PET-OMat-S (machine-learned potential) predicts that La2DyAg (I4/mmm, tetragonal) has an E_form of -0.14 eV/atom.

HSE06 gives IrCu4Ag (P3m1, trigonal) an E_form of 0.13 eV/atom.

PET-OMAD-S (machine-learned potential) gives GeSb4S7 (P-3m1, trigonal) (remark: doubtful: it includes the strain energy of another functional's geometry) an E_form of -0.25 eV/atom.

TM predicts that Hf5Mo4 (P-3m1, trigonal) has an E_form of -0.03 eV/atom.